DFT results

With r2SCAN+rVV10, we obtain for Mg2InBi2 (space group P4/mbm) a density of states at the Fermi level with spin-orbit coupling of 0.38 per eV per atom.
Calculations on ScNi<sub>2</sub>Ir (space group P4/mmm, No. 123) with r²SCAN yield a density of states at the Fermi level with spin-orbit coupling of 0.74 per eV per atom and a binding energy per atom relative to free atoms (SOC included) of 5.35 eV/atom.
With r2SCAN+rVV10, we obtain for SrCa₂YbSb₂O (space group I4mm, No. 107) a density of states at the Fermi level with spin-orbit coupling of 0.30 per eV per atom.
Calculations on Ba₂Pt₆ZnB (space group R3̄m) with r²SCAN yield a density of states at the Fermi level with spin-orbit coupling of 0.37 per eV per atom.
With r²SCAN, we obtain for NaGdHgPb (space group F-43m, No. 216) a density of states at the Fermi level with spin-orbit coupling of 0.12 per eV per atom.
Calculations on La<sub>6</sub>Bi<sub>5</sub>Te (space group C2/m, No. 12) with r2SCAN+rVV10 yield a density of states at the Fermi level with spin-orbit coupling of 0.25 per eV per atom.
With r²SCAN, we obtain for Ba<sub>3</sub>Ru<sub>2</sub>TaO<sub>9</sub> (space group P6<sub>3</sub>/mmc, No. 194) a density of states at the Fermi level with spin-orbit coupling of 0.25 per eV per atom.
With r²SCAN, we obtain for Ti3TaCo2 (space group P4/mmm) a density of states at the Fermi level with spin-orbit coupling of 0.70 per eV per atom and a binding energy per atom relative to free atoms (SOC included) of 5.37 eV/atom.
Calculations on Mg<sub>2</sub>Ir<sub>6</sub>B (space group Fm-3m, No. 225) with r²SCAN yield a density of states at the Fermi level with spin-orbit coupling of 0.79 per eV per atom and a binding energy per atom relative to free atoms (SOC included) of 5.62 eV/atom.
Calculations on V<sub>6</sub>GeSb (space group Pm-3, No. 200) with r²SCAN yield a density of states at the Fermi level with spin-orbit coupling of 1.00 per eV per atom.
Calculations on Fe2Pd3Pt (space group Cmmm) with r²SCAN yield a density of states at the Fermi level with spin-orbit coupling of 0.62 per eV per atom.
Calculations on Mn5Pt6Al (space group Cmmm) with r²SCAN yield a density of states at the Fermi level with spin-orbit coupling of 0.27 per eV per atom and a binding energy per atom relative to free atoms (SOC included) of 4.99 eV/atom.
With r2SCAN+rVV10, we obtain for K<sub>2</sub>Sc<sub>2</sub>Bi<sub>2</sub>Se (space group I4/mmm, No. 139) a density of states at the Fermi level with spin-orbit coupling of 0.11 per eV per atom.
Calculations on Ni<sub>4</sub>AuS<sub>8</sub> (space group F-43m, No. 216) with r²SCAN yield a density of states at the Fermi level with spin-orbit coupling of 0.46 per eV per atom.
Calculations on TaFe<sub>2</sub>Ni<sub>9</sub> (space group P4/mmm, No. 123) with r²SCAN yield a density of states at the Fermi level with spin-orbit coupling of 0.49 per eV per atom and a binding energy per atom relative to free atoms (SOC included) of 4.99 eV/atom.
Calculations on Y<sub>6</sub>AuS<sub>5</sub> (space group C2/m, No. 12) with r²SCAN yield a density of states at the Fermi level with spin-orbit coupling of 0.32 per eV per atom.
Calculations on CaIn<sub>3</sub>Bi<sub>4</sub> (space group C2/m, No. 12) with r2SCAN+rVV10 yield a density of states at the Fermi level with spin-orbit coupling of 0.43 per eV per atom.
Calculations on SrIr2GaSn (space group P4/nmm) with r²SCAN yield a density of states at the Fermi level with spin-orbit coupling of 0.41 per eV per atom.
Calculations on Y<sub>5</sub>Au<sub>2</sub>Si<sub>2</sub> (space group Cmce, No. 64) with r²SCAN yield a density of states at the Fermi level with spin-orbit coupling of 0.73 per eV per atom.
With r²SCAN, we obtain for La<sub>3</sub>Ir<sub>4</sub>Si<sub>4</sub> (space group Immm, No. 71) a density of states at the Fermi level with spin-orbit coupling of 0.48 per eV per atom and a binding energy per atom relative to free atoms (SOC included) of 6.14 eV/atom.
Calculations on La<sub>2</sub>Ag<sub>3</sub>Sn<sub>2</sub> (space group C2/m, No. 12) with r²SCAN yield a density of states at the Fermi level with spin-orbit coupling of 0.55 per eV per atom.
With r²SCAN, we obtain for PdAu2 (space group R-3m) a density of states at the Fermi level with spin-orbit coupling of 0.43 per eV per atom.
With r²SCAN, we obtain for HfCuSi2 (space group P4/nmm) a density of states at the Fermi level with spin-orbit coupling of 0.34 per eV per atom and a binding energy per atom relative to free atoms (SOC included) of 5.28 eV/atom.
With r²SCAN, we obtain for LaAu7Ga5 (space group Imm2) a density of states at the Fermi level with spin-orbit coupling of 0.25 per eV per atom.